Calculated properties

CaAu₂In [Fm3̄m, No. 225] by r2SCAN -> density of states at the Fermi energy 0.36 per eV per atom
MgNb3Ru4 [I4/mmm] by r2SCAN -> bulk modulus K 228 GPa
LaMgAuP₂ [P3m1, No. 156] by HSE06 -> computed band gap E_g 0.84 eV
Pt₅AgZn₆ [Cmmm, No. 65] by r2SCAN (remark: metallic, and in good metals electrons carry most of the heat) -> bulk-to-shear modulus ratio 2.72, longitudinal sound velocity 4.33 km/s, shear wave velocity 2.15 km/s, average speed of sound 2.41 km/s, T_D 296 K, lower limit of lattice thermal conductivity 0.81 W m-1 K-1
Sr₃WN₄ [C2/c, No. 15] by r2SCAN -> hole effective mass at 14° from the a axis 8.3 m₀, b-axis hole mass m_h,b 19 m₀, hole effective mass at 14° from the normal to the ab plane 20 m₀
VNi₂Ir₈ [C2/m, No. 12] by r2SCAN -> avg. Bader vol. (V) 8.2 Å^3, avg. Bader vol. (Ni) 10.0 Å^3, avg. Bader vol. (Ir) 15.0 Å^3
Rb₃Nd(BO₃)₂ [P3̄m1, No. 164] by HSE06 (remark: 4f levels left out) -> computed direct band gap 4.38 eV
Bi₃GaO₆ [Cmc2₁, No. 36] by GW (G0W0@r2SCAN) -> computed direct band gap 4.10 eV, QP renormalization factor Z_VBM 0.76, quasiparticle weight at the conduction band minimum 0.82, computed band-gap energy (incl. SOC) 3.29 eV, computed lowest direct energy gap with spin–orbit effects 3.45 eV